DFT results

[r²SCAN] V5Pd [C2/m], (100) surface, 8.9 Å film: average DOS within approximately ±0.2 eV of the Fermi level = 0.973 states/eV per atom
[LDA] alpha-elemental tin [#227], chromium substitutional (Cr_{Sn}), sublattice concentration 1/32: average DOS within approximately ±0.4 eV of the Fermi level = 0.215 states/eV per atom, largest atomic spin magnetic moment = 3.298 Bohr magnetons
[HSE06] Sc₄Si₃GeO₁₄ [#166]: energy at which optical absorption first reaches 10 per micrometre = 6.426 eV, reflectance (589 nm) = 10.50 %, refractive index at 589 nm = 1.959, extinction coefficient at 589 nm = 0.000, refractive index at 193 nm = 2.555, extinction coefficient at 193 nm = 0.149
[HSE06] Ba2InGa3Ge4 [P-4m2], Cd substituting for In, 1 in 4: average DOS within approximately ±0.4 eV of the Fermi level = 0.267 states/eV per atom
[PET-OMat-S (machine-learned potential)] intermetallic PtCu₃Al₃ [#160], neutral aluminum-site vacancy (V_{Al}) (next to 6 Al and 6 Cu), vs. pure elements, 28 atoms/cell: E_form = 1.4 eV
[PBEsol] AgCuSn [I4/mmm]: average DOS within approximately ±0.2 eV of the Fermi level = 0.320 states/eV per atom, Voigt–Reuss–Hill shear modulus = 19.46 GPa, modulus of elasticity (Hill average) = 54.47 GPa, C11 = 122.9 GPa, C12 = 54.51 GPa, C13 = 78.23 GPa
[LDA] Ga₃B₄P₇ [#119] (remark: doubtful: it includes the strain energy of another functional's geometry): heat of formation = -0.2 eV/atom
[rSCAN] Pt4CoCuAl6 [I4/mmm]: calculated band gap = 0.0 eV
[BEEF-vdW] intermetallic Zr₅TaZn₄ (110) [#123], 4.7 Å slab (remark: doubtful: it includes the strain energy of another functional's geometry): E_surf = 1.7 J m⁻²
[GAM] Rb₃HCl₂, (11-20) surface slab, ~9 Å thick ({110} of the parent cubic lattice), outermost Rb replaced by Tl: E_vac − E_CBM = 1.4 eV
[r²SCAN] Sn₃TiS₆Te₂ [#156]: average DOS within approximately ±0.4 eV of the Fermi level = 0.256 states/eV per atom
[PBEsol] NaIBr₂ (11-20) [#194], 6.9 Å slab: ionization potential (IP) = 5.8 eV
[LDA] intermetallic LaY₂ScIn₄ (10-10) [#166], 7.6 Å slab: average DOS within approximately ±0.2 eV of the Fermi level = 0.832 states/eV per atom
[vdW-DF-cx] intermetallic Mg₂Rh₂Al [#127], magnesium-site lead (Pb_{Mg}), sublattice concentration 1/12: average DOS within approximately ±0.4 eV of the Fermi level = 0.318 states/eV per atom
[r²SCAN] Pd2AuBi, (110) film, about 9 Å thick, with Pt for the outermost Au (remark: doubtful): average DOS within approximately ±0.2 eV of the Fermi level = 0.438 states/eV per atom
[PBEsol] silver tetrathioarsenate [#31], silver-site chromium (Cr_{Ag}) (site 2 of 2), sublattice concentration 1/12: calculated electronic gap between occupied and empty levels = 0.000 eV
[PBEsol] BaCa3Pd [P63/mmc], (10-10) surface, 21.1 Å film (remark: doubtful): average DOS within approximately ±0.2 eV of the Fermi level = 0.982 states/eV per atom
[BEEF-vdW] titanium manganese rhodium germanide (TiMnRhGe) [#216] (remark: doubtful: the gap is so narrow that the bands may be inverted): me* = 1.39 m_e
[r²SCAN] intermetallic AuCu₄MgZn₃ [#42]: heat of formation = -0.1 eV/atom
[HSE06] MgScNi [P31m], Co substituting for Ni (9-fold site), 1 in 9: substitution energy E_sub = 1.1 eV
[PET-OMat-S (machine-learned potential)] BaIrPtGa2 [P4/nmm]: heat of formation = -0.6 eV/atom
[r²SCAN] vanadium molybdenum nitride (VMoN₂) [#187], (11-20)-oriented surface, 5.6 Å slab: average DOS within approximately ±0.2 eV of the Fermi level = 0.663 states/eV per atom
[r²SCAN] magnesium zinc tin oxide (MgZn₃Sn₂O₈) [#12], oxygen-site sulfur (S_{O}) (next to 1 Mg, 2 Sn and 1 Zn), sublattice concentration 1/16: substitution energy E_sub = 3.2 eV
[HSE06] cesium bismuth fluoride (CsBi₂F₇) [#65], (100)-oriented surface, 3.6 Å slab: average nearest-neighbor distance = 2.271 Å, distance between the top and bottom atomic planes of the slab = 2.828 Å, minimum atomic pair distance r_min = 2.062 Å